Simulation summary

Calculations on tetragonal (P42/nmc) Hf0.5Zr0.5O2 co-doped with 12.5 at.% Al and 6.25 at.% Mo (cation basis) (stress-free, Hf13Zr13Al4Mo2O64 SQS supercell, one configuration) with r2SCAN+rVV10 (remark: the tetragonal cell is distorted, and is tetragonal only on average) yield a mean Born effective charge on Al atoms of 3.29 e, a mean Born effective charge on Hf atoms of 5.24 e, a mean Born effective charge on Zr atoms of 5.31 e, a mean Born effective charge on Mo atoms of 6.15 e and a mean Born effective charge on O atoms of -2.54 e.